GGA-PBEsol gives Ni5 Os1 [Cmmm] a θD from elastic constants of 467.7 K.
GGA-PBEsol gives CaV2O6 (calcium metavanadate) [C2/m] a θD from elastic constants of 388.3 K.
SG4 gives CsIF [I4/mmm] a θD from elastic constants of 121.1 K.
SevenNet-l3i5 (machine-learned potential) predicts that Al2 Co1 [P4/mmm] has a θD from elastic constants of 542.0 K.
HSE predicts that TaNb3Mo4 [Pmmm] has a θD from elastic constants of 350.9 K.
r²SCAN predicts that AuAsO4 [C2/c] has a θD from elastic constants of 214.6 K.
GGA-PBEsol predicts that As1 Au1 Cu2 Se4 [I-42m] has a θD from elastic constants of 205.2 K.
GGA-PBEsol gives O6 Sc2 Zn3 [R3m] a θD from elastic constants of 479.1 K.
PET-OMat-S (machine-learned potential) predicts that As6 Ga4 In3 N1 [Cm] has a θD from elastic constants of 289.7 K.
GGA-PBEsol predicts that B4 Nb1 Ta2 [Immm] has a θD from elastic constants of 669.8 K.
LDA gives Ca1 Pb1 Te2 [P4/mmm] a θD from elastic constants of 209.2 K.
GGA-PBEsol gives Hf2W2N3 [Imm2] a θD from elastic constants of 434.8 K.